Computed values

| crystal | space group | case | functional | electronic density of states near the Fermi level (within about 0.2 eV) [states/eV per atom] |
|---|---|---|---|---|
| NiCoW$_2$Si$_2$ | R$\bar{3}$m | - | HSE06 hybrid DFT | 0.529 |
| Zr2S | P63/mmc | at 7.5 GPa | DFT (PBEsol) | 0.444 |